First-principles data

- PbAu3La4 (space group #25): mBEEF formation energy -0.9 eV/atom